Within RPBE, Cu at the (310)[001] Σ5 STGB of bcc Mo (solute coverage 1.27 atoms/nm²) (remark: the same calculation in r2SCAN missed its lab check) is found to have a segregation energy at the most favorable segregation site, referenced to the lowest-energy bulk Mo site (negative means segregation is favorable) of -0.47 eV.